NbCo2B (space group Pnma) was studied in r2SCAN, where its mean absorption of a small sphere in water from 400 to 700 nm equals 9.9 μm² per μm³.
Er6Ga2Al (space group Pnma) (wavelength: 633, thickness: 10) was studied in r2SCAN+rVV10, where its mean absorption of a small sphere in water from 400 to 700 nm equals 17.8 μm² per μm³, its mean absorption of a small sphere in water from 700 to 1350 nm equals 5.2 μm² per μm³ and its mean ε2 of the transitions between bands from 800 to 2500 nm equals 37.1.
Within PBEsol, TiVC2 (space group R-3m) (wavelength: 633, thickness: 10) is found to have a mean absorption of a small sphere in water from 400 to 700 nm of 9.1 μm² per μm³, a mean absorption of a small sphere in water from 700 to 1350 nm of 6.9 μm² per μm³ and a mean ε2 of the transitions between bands from 800 to 2500 nm of 19.6.
PdAuO2 (space group C2/m) was studied in r2SCAN, where its mean absorption of a small sphere in water from 400 to 700 nm equals 14.9 μm² per μm³.